Simulation summary

- orthorhombic Hf₂ZrCo (Pnma): r²SCAN ωp 2.09 eV, root-mean-square Fermi velocity 1.59 ×10⁵ m/s, ρλ 19.4 ×10⁻¹⁶ Ω m², minimum plasma energy ħω_p 1.78 eV, highest plasma frequency ωp in any direction 2.51 eV, ρ × λ (best axis) 14.5 ×10⁻¹⁶ Ω m²
- YSc4O (Cmcm): r²SCAN ωp 2.23 eV, root-mean-square Fermi velocity 2.13 ×10⁵ m/s, ρλ 22.7 ×10⁻¹⁶ Ω m², minimum plasma energy ħω_p 1.84 eV, highest plasma frequency ωp in any direction 2.77 eV, ρ × λ (best axis) 17.1 ×10⁻¹⁶ Ω m²
- NbCoRu (P63/mmc): r²SCAN ωp 4.23 eV, root-mean-square Fermi velocity 3.98 ×10⁵ m/s, ρλ 12.3 ×10⁻¹⁶ Ω m², minimum plasma energy ħω_p 4.00 eV, highest plasma frequency ωp in any direction 4.65 eV, ρ × λ (best axis) 11.1 ×10⁻¹⁶ Ω m²
- orthorhombic MgNiSn₂ (Cmcm): r²SCAN ωp 4.99 eV, root-mean-square Fermi velocity 7.09 ×10⁵ m/s, ρλ 15.4 ×10⁻¹⁶ Ω m², minimum plasma energy ħω_p 4.57 eV, highest plasma frequency ωp in any direction 5.24 eV, ρ × λ (best axis) 14.3 ×10⁻¹⁶ Ω m²
- Ra2NiSb2 (C2/m): r2SCAN+rVV10 ωp 1.89 eV, root-mean-square Fermi velocity 2.59 ×10⁵ m/s, ρλ 41.1 ×10⁻¹⁶ Ω m², minimum plasma energy ħω_p 0.75 eV, highest plasma frequency ωp in any direction 2.91 eV, ρ × λ (best axis) 20.9 ×10⁻¹⁶ Ω m²
- hexagonal CaNi₂Al (P6₃/mmc): r²SCAN ωp 5.49 eV, root-mean-square Fermi velocity 5.97 ×10⁵ m/s, ρλ 10.0 ×10⁻¹⁶ Ω m², minimum plasma energy ħω_p 3.26 eV, highest plasma frequency ωp in any direction 6.32 eV, ρ × λ (best axis) 7.72 ×10⁻¹⁶ Ω m²
- monoclinic Sc₃Fe₂Si₄ (C2/m): r²SCAN ωp 1.60 eV, root-mean-square Fermi velocity 1.95 ×10⁵ m/s, ρλ 41.1 ×10⁻¹⁶ Ω m², minimum plasma energy ħω_p 1.27 eV, highest plasma frequency ωp in any direction 1.92 eV, ρ × λ (best axis) 31.0 ×10⁻¹⁶ Ω m²
- Pd4Au3 (Immm): r²SCAN ωp 5.37 eV, root-mean-square Fermi velocity 4.18 ×10⁵ m/s, ρλ 9.68 ×10⁻¹⁶ Ω m², minimum plasma energy ħω_p 4.71 eV, highest plasma frequency ωp in any direction 5.81 eV, ρ × λ (best axis) 7.03 ×10⁻¹⁶ Ω m²